formula; space group; case; functional; remark; result
amorphous InGaZnO_x (In/Ga/Zn molar ratio 3/1/1); -; "Zn atom (bonded to 4 O; 3.52 Å from the defect) at an O vacancy (charge 0; the missing O was bonded to 4 In; nearest metals In at 1.9 Å, In at 2.3 Å, In at 2.6 Å, In at 2.6 Å and In at 2.8 Å)"; HSE06 on r2SCAN geometries; "such values missed their lab check; a learned potential made the glass; it may ionize in a larger cell; the sign means little, as η is near 1"; C_Q(⁶⁷Zn) 14.3 MHz
gallium monoarsenide (GaAs); -; O–Sn complex (O_As–Sn_Ga), q = +1, S = 1/2, approximately C_3v symmetry; r2SCAN on HSE06 geometries; this charge is never the stable one; "integrated spin density summed over all As sites 0.40 electrons; integrated spin density summed over all Ga sites 0.13 electrons; integrated spin density summed over all O sites 0.10 electrons; integrated spin density summed over all Sn sites 0.37 electrons"
c-SrTiO3:La (Pm-3m) with La_Sr on 12.5% of Sr sites, 2.1×10²¹ cm⁻³; -; periodic neutral impurities, r2SCAN lattice of the undoped host, spin-orbit coupling neglected; LAK on r2SCAN geometries; "not checked against measurements; forms that distort the whole host were lower"; Fermi level position above the CBM 0.213 eV
aqueous-phase conversion of [Ce(H2O)8]³⁺ to [Ce(C2H4NO2)(H2O)6]²⁺ by uptake of C2H4NO2⁻ and loss of 2 H2O; -; ligand, in any protonation state: acetohydroxamate; ωB97M-V/C-PCM//B3LYP-D4 with no outer waters; the same calculation in ωB97M-V/SMD missed its lab check; log stability constant (log₁₀ K) at 25 °C 25.4
amorphous InGaZnO_x (In/Ga/Zn molar ratio 1/3/6); -; "O atom (neighbours Zn at 1.90 Å (which has 3 O), Zn at 1.95 Å (4 O), Zn at 1.98 Å (4 O), Zn at 2.04 Å (4 O); 2.84 Å from the defect) at interstitial H (charge -1; as H on metal; nearest metals Zn at 1.6 Å, Zn at 1.7 Å, Zn at 2.8 Å, Zn at 2.8 Å and Ga at 2.9 Å)"; r2SCAN ΔSCF; "not checked against measurements; a learned potential made the glass; usually not the lowest form at this charge; includes a lasting rearrangement of the glass; without the cell's charged background, about 0.2 eV higher per unit of positive charge"; O 1s XPS binding energy shift vs. the mean over O atoms in the defect-free film -0.87 eV
Nb4N3; I4/mmm, No. 139; Pt impurity, rich limits from the elemental reference phases or the onset of spontaneous vacancy formation, neglecting secondary compound phases; optB86b-vdW on r2SCAN geometries; not checked against measurements; "equilibrium E_a for interstitial diffusion from the ground-state site, Nb-rich 4.18 eV; equilibrium E_a for interstitial diffusion from the ground-state site, N-rich 6.19 eV"
bare (10-10)-oriented AlN surface; -; ordered monolayer of the phosphonic acid C6H6F9O3P (R-PO(OH)2 → RPO3H* + H*, R = 1H,1H,2H,2H-perfluorohexyl, H* on a surface anion), 2.59 molecules/nm², 2 per cell; rev-vdW-DF2; protons moved, so the layer isn't quite the equation's product; "tail gauche bond count 1 per cell; average number of bonds to the surface 2 per molecule; average distance from the adsorbate's O to the surface Al atoms it is bonded to 1.76 angstrom"
amorphous HfO2 with 6.7 OH per nm²; -; "band of the bend of OH bonded to two Hf (the 2nd highest in wavenumber of 4 such; one mode per cell) at the reacting site after the step O-H* + MoO2Cl2 → O-MoO2Cl* + HCl, 1.2 nm² cell"; rev-vdW-DF2; "such values missed their lab check in r2SCAN+rVV10; one small patch, and a learned potential made the glass; the product may have lower forms"; vibrational frequency in the harmonic approximation 791 1/cm
bare Cu2O(111); -; "surface Cu atom (bonded to O, and to N of the adsorbate; 0.3 Å below the adsorbate-free surface's top heavy atom) beside intact adsorbed SiMe2(NMe2)2, coverage 0.81 per nm²"; PBEsol ΔSCF on r2SCAN+rVV10 geometries; "its lab check passed, but had no case like this; another termination may be more stable; the surface is metastable, as it has a lower form; its calibration, in a metal, may not carry over; less sure for a transition metal in a compound"; Cu 2p3/2 BE (vs. E_vac of the adsorbate-free surface, one-point calibration to experiment) 937.69 eV
the reaction CH3OH* → CH3O* + H* on Ru(10-15) precovered with 1.2 dmpd per nm²; -; 1.69 nm² cell, dmpd: 2,4-dimethylpentadienyl; optB88-vdW//rev-vdW-DF2; not checked against measurements; reaction energy with each species adsorbed separately -0.79 eV
CH2CH(ads) → C2H2(ads) + H(ads) on CoSi2(110) with mixed Co/Si termination; -; -; harmonic transition-state theory on optB88-vdW//rev-vdW-DF2; the same calculation in rev-vdW-DF2 missed its lab check on barriers; "log10 k_fwd (s⁻¹) at 200 °C 5.3; log10 k_fwd (s⁻¹) at 300 °C 6.6; log10 k_fwd (s⁻¹) at 400 °C 7.5; log10 k_b (s⁻¹ per site, unit coverages) at 300 °C 7.6"
a-InGaZnO4 at a low density of 5.24 g/cm³; -; "Ga atom (bonded to 4 O; 2.84 Å from the defect) at an O vacancy holding one H (charge -1; as H on metal; the missing O was bonded to 1 In, 1 Ga and 1 Zn; nearest metals Ga at 1.5 Å, Zn at 1.7 Å, In at 2.3 Å, Zn at 3.0 Å and Zn at 3.3 Å)"; LAK on r2SCAN geometries; "such values missed their lab check; a learned potential made the glass; it may ionize in a larger cell; metals trap two of the electrons, and in HSE06 such forms are almost never as stable as charge +1; the sign means little, as η is near 1"; C_Q (e²qQ/h) of ⁷¹Ga 18.6 MHz
the reaction MoCl4* → MoCl3* + Cl* on Mo(110) precovered with 10.7 NH per nm²; -; 1.12 nm² cell; rev-vdW-DF2; -; ZPE correction to E_a,fwd -0.01 eV
bilayer of PtSSe (Se-Pt-S from the bottom) on H-MoTe2 midway between AbA BaC and AbA CbA stacking; -; stacking order: bottom → top, anions: uppercase, in-plane lattices: strained to match; optB86b-vdW; not checked against measurements; electrostatic potential of the top vacuum region relative to the bottom one -853.2 mV
CH3CH(CH3)NC(CH3)N* dissociation to CH3C(CH3)NC(CH3)N* and H* on the Al/Ni-terminated NiAl(110) surface at a preadsorbed Al coverage of 12.8 nm⁻²; -; periodic surface cell of 0.94 square nanometres; optB88-vdW//rev-vdW-DF2; "not checked against measurements; the surface itself rearranges"; reaction energy with each species adsorbed separately 1.06 eV
gaseous AlMe(OH2); -; name: aqua(methyl)aluminium; binary-encounter-Bethe (BEB) theory on G0W0 levels//ωB97X-D3(BJ); not checked against measurements; electron energy at the ionization cross section maximum 59 eV